Crystal	Symmetry	Case	Functional	¹¹⁵In nuclear quadrupole coupling constant [MHz]	Quadrupole asymmetry parameter	Integrated spin magnetization in the atom's Voronoi volume [electrons]
InGaZnO4	P2/m	vacancy of Zn next to a vacancy of Zn, Ga and Zn ordered in rows, charge -1, spin 1/2, about C1 symmetry, nucleus: In with 6 O at 2.08 to 2.27 Å, 4.67 Å from the atom with the most spin	HSE06	242	0.87	0.000